r2SCAN + harmonic transition-state theory gives a regular O atom near the interface of Al2O3 on cation-terminated In0.5Ga0.5As(001) (0.5 Å into the amorphous Al2O3 from interface 1, the upper cation-terminated (001) face of In0.5Ga0.5As against Al2O3, total charge +1, reaction: H in a bond of the channel → H on the interface's O) (remark: one path at one site in one model; the bonds that change differ from those named; the products have a lower arrangement; only H's modes are counted; no tunnelling; not checked against measurements) a kinetic isotope effect on the reverse rate, hydrogen over deuterium (at 125 °C) of 4.4 and a kinetic isotope effect on the reverse rate, hydrogen over deuterium (at 400 °C) of 2.4.

r2SCAN + harmonic transition-state theory predicts that regular bond between two germanium atoms near the Ge(001)/GeO2 interface (1.1 Å into the Ge from interface 1, total charge 0, reaction: Ge-Ge + HCl → Ge-Cl + H-Ge) (remark: one path at one site in one model; may include a change elsewhere in the stack; an end point may not be fully relaxed; the path dips below its end; only H's modes are counted; no tunnelling; not checked against measurements) has a kinetic isotope effect on the reverse rate, hydrogen over deuterium (at 125 °C) of 2.2 and a kinetic isotope effect on the reverse rate, hydrogen over deuterium (at 400 °C) of 1.7.

r2SCAN + harmonic transition-state theory gives a near-interface Si dangling-bond defect backed by one Si and two O in SiO2 on Si(111) (1.4 Å into the amorphous SiO2 from interface 1, total charge +1, reaction: Si-H + H in a bond of the channel → bare Si + H2) (remark: one path at one site in one model; only H's modes are counted; no tunnelling; the same calculation in HSE06 missed its lab check) a kinetic isotope effect on the reverse rate, hydrogen over deuterium (at 125 °C) of 3.6 and a kinetic isotope effect on the reverse rate, hydrogen over deuterium (at 400 °C) of 2.6.